Task: estimate the hybrid DFT (HSE06) result for a pair made of substitutional silicon on the aluminum site and substitutional lithium on the aluminum site in AlN.
Answer: μ_spin(q = 0) 1 Bohr magnetons and μ_spin(q = -1) 0 Bohr magnetons

Task: estimate the hybrid DFT (HSE06) result for a Cu2MgSnTe4(103) slab (I-4) (outermost layer Te, subsurface Mg, from the bulk band edges).
Answer: electron affinity 4.26 eV

Task: estimate the r2SCAN+rVV10 result for CeYC2Cl2 (Cm).
Answer: energy of exfoliation 13.8 meV Å⁻², exfoliation energy 30 meV/atom, Fermi-level DOS of the isolated layer 0.36 per eV per atom, vacuum level shift ΔE_vac across the layer 0.03 eV and net magnetisation M of the isolated layer 0.93 μB per formula unit

Task: estimate the r2SCAN with HSE06 band edges result for substitutional lanthanum on the strontium site in SrMgF4 (Cmc21) (at the allowed chemical potentials that minimize its formation energy) (remark: further charges may be stable).
Answer: E_form at the VBM (q = +1) -7.00 eV